{"compound": "parallel-stacked bilayer MoSe₂ along the AbA BcB → AbA CaC sliding path", "system": "+1% equibiaxial strain, bottom-up stacking notation, uppercase anions", "method": "rev-vdW-DF2", "remark": "not checked against measurements; sensitive to the choice of valence shells", "shear-type domain boundary energy (Frenkel-Kontorova) [eV/nm]": 0.905, "tensile domain wall energy (Frenkel-Kontorova model) [eV/nm]": 1.450, "Frenkel–Kontorova width of a tensile-type domain wall [nm]": 5.70}
{"compound": "bilayer α-In₂Se₃ (tetrahedral sides facing away from each other) sliding from AbBcA BaCcB to AbBcA CbAaC stacking", "system": "at 0.5 GPa vertical pressure, sites listed from the bottom up, capitals for anions", "method": "LDA", "remark": "not checked against measurements; a layer's own planes slip at some shifts, so it may keep its form only by symmetry", "shear-type domain boundary energy (Frenkel-Kontorova) [eV/nm]": 0.794, "tensile domain wall energy (Frenkel-Kontorova model) [eV/nm]": 1.478, "Frenkel–Kontorova width of a tensile-type domain wall [nm]": 5.09}
{"compound": "180°-twisted (antiparallel) ZrSe₂ bilayer whose stacking slides from AbC AcB to AbC BaC", "system": "at 4 GPa vertical pressure, sites listed from the bottom up, capitals for anions", "method": "LDA", "remark": "not checked against measurements", "shear-type domain boundary energy (Frenkel-Kontorova) [eV/nm]": 1.013, "tensile domain wall energy (Frenkel-Kontorova model) [eV/nm]": 1.594, "Frenkel–Kontorova width of a tensile-type domain wall [nm]": 4.19}
{"compound": "parallel-stacked bilayer MoS₂ along the AbA BcB → AbA CaC sliding path", "system": "at 0.5 GPa vertical pressure, sites listed from the bottom up, capitals for anions", "method": "r2SCAN+rVV10", "remark": "not checked against measurements", "shear-type domain boundary energy (Frenkel-Kontorova) [eV/nm]": 1.001, "tensile domain wall energy (Frenkel-Kontorova model) [eV/nm]": 1.633, "Frenkel–Kontorova width of a tensile-type domain wall [nm]": 6.17}
{"compound": "parallel-stacked bilayer WSe₂ along the AbA BcB → AbA CaC sliding path", "system": "at 0.5 GPa vertical pressure, sites listed from the bottom up, capitals for anions", "method": "optB86b-vdW", "remark": "not checked against measurements; sensitive to the choice of valence shells", "shear-type domain boundary energy (Frenkel-Kontorova) [eV/nm]": 1.029, "tensile domain wall energy (Frenkel-Kontorova model) [eV/nm]": 1.608, "Frenkel–Kontorova width of a tensile-type domain wall [nm]": 5.91}
{"compound": "180°-twisted (antiparallel) SnSe₂ bilayer whose stacking slides from AbC AcB to AbC BaC", "system": "+4% equibiaxial strain, bottom-up stacking notation, uppercase anions", "method": "optB86b-vdW", "remark": "not checked against measurements; sensitive to the choice of valence shells", "shear-type domain boundary energy (Frenkel-Kontorova) [eV/nm]": 0.820, "tensile domain wall energy (Frenkel-Kontorova model) [eV/nm]": 1.292, "Frenkel–Kontorova width of a tensile-type domain wall [nm]": 3.66}